Computed values

Calculations on a (10-11) film of RuRh (about 9 Å thick ({20-21} on the underlying hexagonal axes)) with r2SCAN meta-GGA yield a density of states within about 0.2 eV of the Fermi energy of 1.327 states/eV per atom.
With DFT (PBEsol), we obtain for Sc<sub>2</sub>Ag<sub>3</sub>Ga<sub>2</sub> (Cmmm) a density of states within about 0.2 eV of the Fermi energy of 0.561 states/eV per atom, a Hill-averaged shear modulus G<sub>H</sub> of 40.05 GPa, a Young's modulus (Voigt–Reuss–Hill average) of 105.2 GPa, a Poisson's ratio (Hill) of 0.314, a longitudinal wave velocity of the polycrystalline aggregate of 4.446 km s⁻¹ and a transverse elastic wave velocity in the polycrystal of 2.317 km s⁻¹.
Calculations on a (100)-oriented surface of CrIr (Pmma) (10.4 Å film) with DFT (PBEsol) yield a density of states within about 0.2 eV of the Fermi energy of 1.066 states/eV per atom.
With HISS, we obtain for the (001) surface of Ti2Fe3Pt4 (C2/m) (7.7 Å film) a density of states within about 0.2 eV of the Fermi energy of 0.335 states/eV per atom, a spin polarisation near the Fermi level of -1.28 % and a maximum local spin moment of 3.574 μ_B.
With DFT-LDA, we obtain for a (11-20)-oriented surface of Ag<sub>3</sub>Cu<sub>2</sub>Al<sub>2</sub> (R3m) (4.2 Å film) a density of states within about 0.2 eV of the Fermi energy of 0.473 states/eV per atom.
Calculations on the (100) surface of Zr2ZnAl (I4/mmm) (10.7 Å film) with r2SCAN meta-GGA yield a density of states within about 0.2 eV of the Fermi energy of 0.918 states/eV per atom.
Calculations on CeAl<sub>2</sub>Ge<sub>2</sub> (P-3m1) with HSE06 hybrid DFT yield a density of states within about 0.2 eV of the Fermi energy of 0.674 states/eV per atom, a spin polarisation near the Fermi level of 66.69 % and a maximum local spin moment of 1.040 μ_B.
With DFT (PBEsol), we obtain for a (110) thin film of Nb<sub>4</sub>VC<sub>5</sub> (about 9 Å thick ({321} on the underlying cubic axes), with Cr for the outermost Nb) a density of states within about 0.2 eV of the Fermi energy of 0.495 states/eV per atom, a spin polarisation near the Fermi level of 2.94 % and a maximum local spin moment of 0.867 μ_B.
Calculations on IrIn<sub>2</sub> (I4/mcm) with HSEsol yield a density of states within about 0.2 eV of the Fermi energy of 0.379 states/eV per atom.
With r2SCAN meta-GGA, we obtain for a (100)-oriented surface of USiS (P4/nmm) (5.6 Å film) a density of states within about 0.2 eV of the Fermi energy of 0.832 states/eV per atom, a spin polarisation near the Fermi level of 28.76 % and a maximum local spin moment of 2.382 μ_B.
Calculations on a (11-20)-oriented surface of PtNi<sub>2</sub>Si<sub>3</sub> (R3m) (5.6 Å film) with MS0 yield a density of states within about 0.2 eV of the Fermi energy of 0.401 states/eV per atom.
With PBEsol+SOC, we obtain for WCo<sub>3</sub>Al<sub>2</sub> (P4/mmm) a density of states within about 0.2 eV of the Fermi energy of 0.463 states/eV per atom.
Calculations on the (100) surface of Ta2Al3 (Fdd2) (4.6 Å film) with DFT-LDA yield a density of states within about 0.2 eV of the Fermi energy of 0.694 states/eV per atom.
With r2SCAN meta-GGA, we obtain for NbRh<sub>3</sub> (Pm-3m) a density of states within about 0.2 eV of the Fermi energy of 0.526 states/eV per atom and an average Fermi velocity of 5.493 10⁵ m/s.
With DFT-LDA, we obtain for a (110)-oriented surface of RhSn<sub>4</sub> (Ccce) (5.5 Å film) a density of states within about 0.2 eV of the Fermi energy of 0.506 states/eV per atom.
With DFT-LDA, we obtain for the (110) surface of CrIrGa2 (Fm-3m) (4.3 Å film) a density of states within about 0.2 eV of the Fermi energy of 0.669 states/eV per atom, a spin polarisation near the Fermi level of 14.76 % and a maximum local spin moment of 3.427 μ_B.
With DFT (PBEsol), we obtain for a (100)-oriented surface of Ni<sub>4</sub>Au<sub>3</sub> (I4/mmm) (4.1 Å film) a density of states within about 0.2 eV of the Fermi energy of 1.185 states/eV per atom, a spin polarisation near the Fermi level of -69.01 % and a maximum local spin moment of 0.804 μ_B.
Calculations on Ir<sub>2</sub>PdSn<sub>4</sub> (R-3m) with vdW-DF yield a density of states within about 0.2 eV of the Fermi energy of 0.438 states/eV per atom.
Calculations on the (110) surface of ScRh4 (I4/m) (12.9 Å film) with r2SCAN meta-GGA yield a density of states within about 0.2 eV of the Fermi energy of 1.236 states/eV per atom.
With DFT-LDA, we obtain for the (100) surface of CaPdAlSi2 (I-4m2) (6.1 Å film) (remark: doubtful) a density of states within about 0.2 eV of the Fermi energy of 0.483 states/eV per atom.
With r2SCAN meta-GGA, we obtain for a (001)-oriented surface of Ca<sub>4</sub>IrPt (C2/c) (10.5 Å film) a density of states within about 0.2 eV of the Fermi energy of 0.535 states/eV per atom.
Calculations on a (0001)-oriented surface of Au<sub>2</sub>Sn<sub>3</sub> (P6<sub>3</sub>/mmc) (13.1 Å film) with DFT (PBEsol) (remark: doubtful) yield a density of states within about 0.2 eV of the Fermi energy of 0.542 states/eV per atom.
Calculations on a (11-20)-oriented surface of ordered MnAs<sub>0.5</sub>Sb<sub>0.5</sub> (P-6m2) (3.7 Å film) with DFT (PBEsol) yield a density of states within about 0.2 eV of the Fermi energy of 0.621 states/eV per atom and a maximum local spin moment of 2.807 μ_B.
Calculations on a (010)-oriented surface of NbCuSn (Pnma) (3.9 Å film) with r2SCAN meta-GGA yield a density of states within about 0.2 eV of the Fermi energy of 0.642 states/eV per atom.
Calculations on a (10-10) thin film of BaRh<sub>2</sub>In (about 12 Å thick (on the ordered crystal's own axes), with Ir for the outermost Rh) with HSE12 yield a density of states within about 0.2 eV of the Fermi energy of 0.156 states/eV per atom.
With r2SCAN+SOC, we obtain for the (100) surface of TiRhSi (Pnma) (12.4 Å film) a density of states within about 0.2 eV of the Fermi energy of 0.676 states/eV per atom.
With TM, we obtain for a (110)-oriented surface of Mg<sub>3</sub>Au<sub>2</sub>In (Pmc2<sub>1</sub>) (11.9 Å film) (remark: doubtful) a density of states within about 0.2 eV of the Fermi energy of 0.357 states/eV per atom.
With BEEF-vdW, we obtain for HfZrBiSb (P-3m1) a density of states within about 0.2 eV of the Fermi energy of 0.363 states/eV per atom.
With DFT (PBEsol), we obtain for a (010)-oriented surface of ordered W<sub>0.5</sub>Mo<sub>0.5</sub> (Amm2) (8.9 Å film) (remark: doubtful) a density of states within about 0.2 eV of the Fermi energy of 0.852 states/eV per atom.
With r2SCAN+D3(BJ), we obtain for a free-standing 2D crystal of Ni<sub>2</sub>SnTe<sub>2</sub> (P6<sub>3</sub>/mmc) (2 layers) a density of states within about 0.2 eV of the Fermi energy of 0.586 states/eV per atom.
Calculations on La<sub>2</sub>C<sub>2</sub>O (C2/c) with HSE06 hybrid DFT yield a density of states within about 0.2 eV of the Fermi energy of 0.252 states/eV per atom.
With rMS-RPBEl, we obtain for Ti<sub>3</sub>Ru (Immm) a density of states within about 0.2 eV of the Fermi energy of 1.051 states/eV per atom and an average Fermi velocity of 2.668 10⁵ m/s.